First-principles data

a shorted capacitor of wurtzite ZnO (0001) between WSi2(110) electrodes, 8 cation planes thick, tetragonal WSi2 strained to fit the film, abrupt single-domain model by RPBE on r2SCAN+rVV10 geometries (remark: the same calculation in HSE06 missed its lab check; the electrode is strained by up to 5.8%; carriers spilled into the film in r2SCAN+rVV10, so barriers and fields reflect a pinned band edge, not the interface) => electron Schottky barrier height with polarization pointing away from the interface -0.87 eV, E_C − E_F at the interface that the polarisation points towards 0.15 eV, E_F − E_V at the interface that the polarisation points away from 1.78 eV, Φ_p (P pointing toward the interface) 0.76 eV
a shorted capacitor of wurtzite AlN (0001) between TiC(110) electrodes, 8 cation planes thick, rock-salt TiC strained to fit the film, single domain by spin-polarized r2SCAN+rVV10 on geometries relaxed without spin (remark: the same calculation in HSE06 missed its lab check; an electrode reconstructed; an interface reacted) => electron Schottky barrier height with polarization pointing away from the interface 2.65 eV, E_C − E_F at the interface that the polarisation points towards 2.28 eV, E_F − E_V at the interface that the polarisation points away from 2.27 eV, Φ_p (P pointing toward the interface) 2.64 eV
shorted FeCAP made of (111)-oriented Pca21 Hf₀.₅Zr₀.₅O₂ and Ru(0001) electrodes, 6 cation planes thick, ordered alloy, hcp Ru strained to fit the film, abrupt single-domain model, polarization counted from cubic fluorite, with Sr in place of all the outermost cations and 1 O removed for each outermost cation at its top interface, polarized toward the top interface by r2SCAN+rVV10 (remark: the same calculation in HSE06 missed its lab check; rough, as the potential in the film isn't linear) => electron Schottky barrier height with polarization pointing away from the interface 1.65 eV, E_C − E_F at the interface that the polarisation points towards 2.67 eV, E_F − E_V at the interface that the polarisation points away from 3.02 eV, Φ_p (P pointing toward the interface) 1.99 eV
shorted FeCAP made of (111)-oriented Pca21 ZrO₂ and Ru(0001) electrodes, 6 cation planes thick, hcp Ru strained to fit the film, abrupt single-domain model, polarization counted from cubic fluorite, with 1 O removed for each outermost cation at its top interface, polarized away from the top interface by PBEsol with a finer k-mesh on r2SCAN+rVV10 geometries (remark: the same calculation in HSE06 missed its lab check) => electron Schottky barrier height with polarization pointing away from the interface 1.20 eV, E_C − E_F at the interface that the polarisation points towards 1.53 eV, E_F − E_V at the interface that the polarisation points away from 2.60 eV, Φ_p (P pointing toward the interface) 2.27 eV
WSi₂(110)/wz-Al₀.₈₆Sc₀.₁₄N(0001)/WSi₂(110) stack in short circuit, 8 cation planes thick, ordered alloy with zigzag chains of the rarer cation, tetragonal WSi2 strained to fit the film, abrupt single-domain model by PBEsol on r2SCAN+rVV10 geometries (remark: the same calculation in HSE06 missed its lab check; the electrode is strained by up to 7.7%; an electrode reconstructed) => electron Schottky barrier height with polarization pointing away from the interface 1.38 eV, E_C − E_F at the interface that the polarisation points towards 1.77 eV, E_F − E_V at the interface that the polarisation points away from 2.13 eV, Φ_p (P pointing toward the interface) 1.73 eV
shorted FeCAP made of (001)-oriented Pca21 Hf₀.₅Zr₀.₅O₂ and V(111) electrodes, 8 cation monolayers, no alloy disorder, single-domain state, abrupt contacts to bcc V strained onto the film, P defined relative to centrosymmetric cubic fluorite by spin-polarized r2SCAN+rVV10 on geometries relaxed without spin (remark: the same calculation in HSE06 missed its lab check; an electrode reconstructed) => electron Schottky barrier height with polarization pointing away from the interface 1.02 eV, E_C − E_F at the interface that the polarisation points towards 1.25 eV, E_F − E_V at the interface that the polarisation points away from 3.58 eV, Φ_p (P pointing toward the interface) 3.35 eV
wurtzite Al₀.₈₆Sc₀.₁₄N(0001) sandwiched between short-circuited N-terminated MoN(0001) electrodes, 8 cation monolayers, alloy ordered with zigzag chains of the minor cation, misfit taken up by straining the NiAs-type MoN, atomically abrupt interfaces, no domain walls by PBEsol with a finer k-mesh on r2SCAN+rVV10 geometries (remark: the same calculation in HSE06 missed its lab check; an electrode reconstructed; sensitive to spin) => electron Schottky barrier height with polarization pointing away from the interface 2.34 eV, E_C − E_F at the interface that the polarisation points towards 3.03 eV, E_F − E_V at the interface that the polarisation points away from 1.08 eV, Φ_p (P pointing toward the interface) 0.38 eV
zero-bias junction of FE Hf₀.₅Zr₀.₅O₂(001) (Pca2_1) with Ti-terminated TiN(111) on both sides, thickness 8 cation planes, ordered alloy, rock-salt TiN strained to the film's in-plane lattice, abrupt single-domain, P relative to the cubic fluorite reference, Nb in place of the metal of the top interface's first electrode plane, P oriented away from the top interface by HSE06 band edges on the r2SCAN+rVV10 line-up (remark: this method missed its lab check; the film became distorted at an interface) => electron Schottky barrier height with polarization pointing away from the interface 1.43 eV, E_C − E_F at the interface that the polarisation points towards 0.82 eV, E_F − E_V at the interface that the polarisation points away from 4.30 eV, Φ_p (P pointing toward the interface) 4.91 eV
tetragonal PbTiO₃(001) thin film (space group P4mm) with rhodium (001) top and bottom electrodes shorted together, film of 16 cation layers, bottom termination TiO₂, top termination PbO, face-centred cubic Rh electrodes matched to the film lattice, ideal abrupt interfaces, single-domain, P directed away from the bottom interface by PBEsol on r2SCAN+rVV10 geometries (remark: the same calculation in HSE06 missed its lab check) => electron Schottky barrier height with polarization pointing away from the interface 0.70 eV, E_C − E_F at the interface that the polarisation points towards 0.73 eV, E_F − E_V at the interface that the polarisation points away from 0.99 eV, Φ_p (P pointing toward the interface) 0.97 eV
tetragonal KNbO₃(001) thin film (space group P4mm) with vanadium (001) top and bottom electrodes shorted together, 16 cation planes thick, ending in NbO2 below and KO above, bcc V strained to fit the film, abrupt single-domain model, polarized away from the top interface by PBEsol with a finer k-mesh on r2SCAN+rVV10 geometries (remark: the same calculation in HSE06 missed its lab check; the electrode is strained by up to 5.8%; sensitive to the k-mesh; carriers spilled into the film in r2SCAN+rVV10, so barriers and fields reflect a pinned band edge, not the interface) => electron Schottky barrier height with polarization pointing away from the interface -0.30 eV, E_C − E_F at the interface that the polarisation points towards -0.14 eV, E_F − E_V at the interface that the polarisation points away from 1.85 eV, Φ_p (P pointing toward the interface) 1.69 eV
tetragonal BaTiO₃(001) thin film (space group P4mm) with platinum (001) top and bottom electrodes shorted together, 17 cation planes, terminated by TiO₂, fcc Pt lattice-matched to the film, abrupt interfaces, single-domain polarization, all outermost cations at the top interface substituted by Hf, upward polarization (toward the top) by PBEsol on r2SCAN+rVV10 geometries (remark: the same calculation in HSE06 missed its lab check; a band edge may be pinned at the Fermi level) => electron Schottky barrier height with polarization pointing away from the interface 0.24 eV, E_C − E_F at the interface that the polarisation points towards 0.41 eV, E_F − E_V at the interface that the polarisation points away from 1.58 eV, Φ_p (P pointing toward the interface) 1.42 eV
zero-bias junction of FE Hf₀.₅Zr₀.₅O₂(001) (Pca2_1) with Ta-terminated TaN(111) on both sides, 8 cation monolayers, ordered alloy, rock-salt TaN coherently strained to the film, ideal abrupt single-domain model, polarization with respect to cubic fluorite (Fm-3m), O-deficient top interface with 1/2 O missing per outermost cation, P away from the top interface by HSE06 band edges on the r2SCAN+rVV10 line-up (remark: this method missed its lab check; an electrode reconstructed) => electron Schottky barrier height with polarization pointing away from the interface 1.70 eV, E_C − E_F at the interface that the polarisation points towards 2.26 eV, E_F − E_V at the interface that the polarisation points away from 4.08 eV, Φ_p (P pointing toward the interface) 3.52 eV
shorted capacitor with O-ended IrO₂(100) electrodes on both sides of monoclinic (P21/c) HfO₂ (001), 8 cation planes thick, clamped to the polar phase's lattice, twofold axis a along the polar phase's long axis, rutile IrO2 strained to fit the film, abrupt single-domain model by PBEsol with a finer k-mesh on r2SCAN+rVV10 geometries (remark: the same calculation in HSE06 missed its lab check; the electrode is strained by up to 5.1%; an electrode reconstructed) => electron injection barrier (average of top and bottom contacts) 2.25 eV, hole barrier height averaged over both interfaces 1.79 eV
shorted FeCAP made of (001)-oriented Pca21 ZrO₂ and Mo(110) electrodes, 8 cation planes thick, bcc Mo strained to fit the film, abrupt single-domain model, polarization counted from cubic fluorite, with 1/2 O removed for each outermost cation at its top interface, polarized away from the top interface by RPBE on r2SCAN+rVV10 geometries (remark: the same calculation in HSE06 missed its lab check) => electron Schottky barrier height with polarization pointing away from the interface 1.17 eV, E_C − E_F at the interface that the polarisation points towards 1.23 eV, E_F − E_V at the interface that the polarisation points away from 2.78 eV, Φ_p (P pointing toward the interface) 2.72 eV
zero-bias junction of FE Hf₀.₅Zr₀.₅O₂(001) (Pca2_1) with O-terminated RuO₂(100) on both sides, 8 cation planes thick, ordered alloy, rutile RuO2 strained to fit the film, abrupt single-domain model, polarization counted from cubic fluorite, with 1/2 O added and 1/2 H added for each outermost cation at its top interface, polarized toward the top interface by LDA on r2SCAN+rVV10 geometries (remark: the same calculation in HSE06 missed its lab check; sensitive to spin) => electron Schottky barrier height with polarization pointing away from the interface 3.18 eV, E_C − E_F at the interface that the polarisation points towards 3.30 eV, E_F − E_V at the interface that the polarisation points away from 0.86 eV, Φ_p (P pointing toward the interface) 0.74 eV
tetragonal KNbO₃(001) thin film (space group P4mm) with platinum (001) top and bottom electrodes shorted together, film: 16 cation layers, terminations: NbO₂ (bottom) and KO (top), electrodes: fcc Pt strained to the film, model: abrupt single-domain, polarization: up, spontaneously reversed from down by RPBE on r2SCAN+rVV10 geometries (remark: the same calculation in HSE06 missed its lab check; a band edge is near the Fermi level in r2SCAN+rVV10, so carriers may spill into the film) => electron Schottky barrier height with polarization pointing away from the interface -0.04 eV, E_C − E_F at the interface that the polarisation points towards -0.01 eV, E_F − E_V at the interface that the polarisation points away from 1.69 eV, Φ_p (P pointing toward the interface) 1.65 eV
a shorted capacitor of wurtzite Al0.67Sc0.33N (0001) between W(110) electrodes, 8 cation planes thick, ordered alloy with zigzag chains of the rarer cation, bcc W strained to fit the film, abrupt single-domain model, with 1/3 N added for each outermost cation at its top interface, polarized toward the top interface by TASK on r2SCAN+rVV10 geometries (remark: the same calculation in HSE06 missed its lab check) => electron Schottky barrier height with polarization pointing away from the interface 1.29 eV, E_C − E_F at the interface that the polarisation points towards 1.98 eV, E_F − E_V at the interface that the polarisation points away from 2.69 eV, Φ_p (P pointing toward the interface) 2.01 eV
P42/nmc-phase HfO₂(100) slab between two Ta-terminated TaN(111) contacts held at the same potential, film of 8 cation layers held to the polar phase's cell, pseudocubic indexing, 4-fold axis in-plane and aligned with the polar phase's long axis, rock-salt (B1) TaN in-plane strained to the film, abrupt, single domain by RPBE on r2SCAN+rVV10 geometries (remark: the same calculation in HSE06 missed its lab check; an electrode reconstructed) => electron injection barrier (average of top and bottom contacts) 0.81 eV, hole barrier height averaged over both interfaces 4.00 eV
a shorted capacitor of polar (Pca21) HfO2 (111) between Au(111) electrodes, 6 cation planes thick, fcc Au strained to fit the film, abrupt single-domain model, polarization counted from cubic fluorite by TASK on r2SCAN+rVV10 geometries (remark: the same calculation in HSE06 missed its lab check; the electrode is strained by up to 7.7%; an electrode reconstructed) => electron Schottky barrier height with polarization pointing away from the interface 3.19 eV, E_C − E_F at the interface that the polarisation points towards 2.52 eV, E_F − E_V at the interface that the polarisation points away from 2.62 eV, Φ_p (P pointing toward the interface) 3.29 eV
a shorted capacitor of polar (Pca21) Hf0.5Zr0.5O2 (001) between W(110) electrodes, 8 cation planes thick, ordered alloy, bcc W strained to fit the film, abrupt single-domain model, polarization counted from cubic fluorite, with Ti in place of the metal of the electrode's first plane at its top interface, polarized toward the top interface by PBEsol on r2SCAN+rVV10 geometries (remark: the same calculation in HSE06 missed its lab check; a band edge is near the Fermi level in r2SCAN+rVV10, so carriers may spill into the film; electrons in the film probably pin an interface's barrier) => electron Schottky barrier height with polarization pointing away from the interface 1.14 eV, E_C − E_F at the interface that the polarisation points towards 0.25 eV, E_F − E_V at the interface that the polarisation points away from 2.88 eV, Φ_p (P pointing toward the interface) 3.77 eV
shorted FeCAP made of (001)-oriented Pca21 Hf₀.₅Zr₀.₅O₂ and Mo(110) electrodes, 8 cation planes, ordered alloy film, bcc Mo strained in-plane to the film, monodomain with abrupt interfaces, P from cubic fluorite, top electrode's first atomic layer swapped entirely for Al, up-polarized (toward the top interface) by HSE06 band edges on the r2SCAN+rVV10 line-up (remark: this method missed its lab check) => electron Schottky barrier height with polarization pointing away from the interface 1.86 eV, E_C − E_F at the interface that the polarisation points towards 0.94 eV, E_F − E_V at the interface that the polarisation points away from 3.88 eV, Φ_p (P pointing toward the interface) 4.80 eV
a shorted capacitor of tetragonal (P4mm) PbZr0.5Ti0.5O3 (001) between Cr(001) electrodes, 17 cation planes thick, ending in PbO, ordered alloy, bcc Cr strained to fit the film, abrupt single-domain model by LDA on r2SCAN+rVV10 geometries (remark: the same calculation in HSE06 missed its lab check; sensitive to spin; a band edge is near the Fermi level in r2SCAN+rVV10, so carriers may spill into the film; electrons in the film probably pin an interface's barrier) => electron Schottky barrier height with polarization pointing away from the interface 0.11 eV, E_C − E_F at the interface that the polarisation points towards 0.20 eV, E_F − E_V at the interface that the polarisation points away from 2.23 eV, Φ_p (P pointing toward the interface) 2.14 eV
a shorted capacitor of wurtzite Ga0.67Sc0.33N (0001) between Hf(0001) electrodes, 8 cation planes thick, ordered alloy with zigzag chains of the rarer cation, hcp Hf strained to fit the film, single domain by HSE06 band edges on the r2SCAN+rVV10 line-up (remark: this method missed its lab check; an interface reacted; rough, as the potential in the film isn't linear) => electron Schottky barrier height with polarization pointing away from the interface 1.16 eV, E_C − E_F at the interface that the polarisation points towards 1.61 eV, E_F − E_V at the interface that the polarisation points away from 3.09 eV, Φ_p (P pointing toward the interface) 2.64 eV
a shorted capacitor of tetragonal (P4mm) PbZr0.5Ti0.5O3 (001) between Ni(001) electrodes, 16 cation planes thick, ending in (Zr,Ti)O2 below and PbO above, ordered alloy, fcc Ni strained to fit the film, single domain, polarized toward the top interface by HSE06 band edges on the r2SCAN+rVV10 line-up (remark: this method missed its lab check) => electron Schottky barrier height with polarization pointing away from the interface 1.79 eV, E_C − E_F at the interface that the polarisation points towards 1.33 eV, E_F − E_V at the interface that the polarisation points away from 1.75 eV, Φ_p (P pointing toward the interface) 2.21 eV
a shorted capacitor of wurtzite ZnO (0001) between N-ended VN(111) electrodes, 8 cation planes thick, rock-salt VN strained to fit the film, abrupt single-domain model by HSE06 band edges on the r2SCAN+rVV10 line-up (remark: this method missed its lab check; an electrode reconstructed; a band edge is near the Fermi level in r2SCAN+rVV10, so carriers may spill into the film) => electron Schottky barrier height with polarization pointing away from the interface 1.54 eV, E_C − E_F at the interface that the polarisation points towards 0.80 eV, E_F − E_V at the interface that the polarisation points away from 1.02 eV, Φ_p (P pointing toward the interface) 1.76 eV
a shorted capacitor of tetragonal (P4mm) PbTiO3 (001) between Al(001) electrodes, 16 cation planes thick, ending in TiO2 below and PbO above, fcc Al strained to fit the film, abrupt single-domain model, polarized away from the top interface by RPBE on r2SCAN+rVV10 geometries (remark: the same calculation in HSE06 missed its lab check; an electrode reconstructed; sensitive to the k-mesh; carriers spilled into the film in r2SCAN+rVV10, so barriers and fields reflect a pinned band edge, not the interface) => electron Schottky barrier height with polarization pointing away from the interface 0.23 eV, E_C − E_F at the interface that the polarisation points towards -0.53 eV, E_F − E_V at the interface that the polarisation points away from 1.46 eV, Φ_p (P pointing toward the interface) 2.22 eV
a shorted capacitor of polar (Pca21) HfO2 (001) between W(110) electrodes, 8 cation planes thick, bcc W strained to fit the film, abrupt single-domain model, polarization counted from cubic fluorite, with 1/2 H added for each outermost cation at its top interface, polarized away from the top interface by RPBE on r2SCAN+rVV10 geometries (remark: the same calculation in HSE06 missed its lab check) => electron Schottky barrier height with polarization pointing away from the interface 1.87 eV, E_C − E_F at the interface that the polarisation points towards 2.17 eV, E_F − E_V at the interface that the polarisation points away from 2.71 eV, Φ_p (P pointing toward the interface) 2.41 eV
shorted capacitor of wurtzite Al0.67Sc0.33N (0001) on Ti-ended TiN(111) and under W(110), 8 cation planes thick, ordered alloy with zigzag chains of the rarer cation, rock-salt TiN and bcc W strained to fit the film, abrupt single-domain model, polarized toward the top interface by PBEsol with a finer k-mesh on r2SCAN+rVV10 geometries (remark: the same calculation in HSE06 missed its lab check; the bottom electrode is strained by up to 5.6%) => electron Schottky barrier height with polarization pointing away from the interface 0.53 eV, E_C − E_F at the interface that the polarisation points towards 1.22 eV, E_F − E_V at the interface that the polarisation points away from 2.36 eV, Φ_p (P pointing toward the interface) 1.66 eV
short-circuited IrAl(001)/Zn₀.₆₇Mg₀.₃₃O(0001)/IrAl(001) capacitor with a wurtzite film and Ir-terminated electrodes, 8 cation monolayers, alloy ordered with zigzag chains of the minor cation, misfit taken up by straining the CsCl-type IrAl, atomically abrupt interfaces, no domain walls by r2SCAN+rVV10 (remark: the same calculation in HSE06 missed its lab check; the electrode is strained by up to 6.2%; a band edge is near the Fermi level in r2SCAN+rVV10, so carriers may spill into the film) => electron Schottky barrier height with polarization pointing away from the interface 0.00 eV, E_C − E_F at the interface that the polarisation points towards 0.76 eV, E_F − E_V at the interface that the polarisation points away from 2.13 eV, Φ_p (P pointing toward the interface) 1.38 eV
shorted capacitor of tetragonal (P4mm) PbTiO₃ (001) on SrO-ended SrRuO₃(001) and under Ir(001), 17 cation planes terminated by TiO₂, cubic perovskite SrRuO₃ and fcc Ir electrodes strained to the film, abrupt, single domain, P pointing away from the top electrode after spontaneous back-switching from the opposite direction by LDA on r2SCAN+rVV10 geometries (remark: the same calculation in HSE06 missed its lab check; carriers spilled into the film in r2SCAN+rVV10, so barriers and fields reflect a pinned band edge, not the interface) => electron Schottky barrier height with polarization pointing away from the interface 0.32 eV, E_C − E_F at the interface that the polarisation points towards -0.27 eV, E_F − E_V at the interface that the polarisation points away from 1.27 eV, Φ_p (P pointing toward the interface) 1.86 eV
shorted capacitor of tetragonal (P4mm) BaTiO₃ (001) on SrO-ended SrRuO₃(001) and under Ag(001), 17 cation planes terminated by TiO₂, cubic perovskite SrRuO₃ and fcc Ag electrodes strained to the film, abrupt, single domain, P pointing away from the top electrode after spontaneous back-switching from the opposite direction by PBEsol with a finer k-mesh on r2SCAN+rVV10 geometries (remark: the same calculation in HSE06 missed its lab check; sensitive to spin; carriers spilled into the film in r2SCAN+rVV10, so barriers and fields reflect a pinned band edge, not the interface) => electron Schottky barrier height with polarization pointing away from the interface 0.02 eV, E_C − E_F at the interface that the polarisation points towards 0.07 eV, E_F − E_V at the interface that the polarisation points away from 1.81 eV, Φ_p (P pointing toward the interface) 1.76 eV
wurtzite ZnO(0001) sandwiched between short-circuited Mo-terminated MoN(0001) electrodes, 8 cation planes thick, NiAs-type MoN strained to fit the film, single domain by HSE06 band edges on the r2SCAN+rVV10 line-up (remark: this method missed its lab check; an interface reacted; a band edge is near the Fermi level in r2SCAN+rVV10, so carriers may spill into the film) => electron Schottky barrier height with polarization pointing away from the interface -0.35 eV, E_C − E_F at the interface that the polarisation points towards -0.58 eV, E_F − E_V at the interface that the polarisation points away from 2.90 eV, Φ_p (P pointing toward the interface) 3.13 eV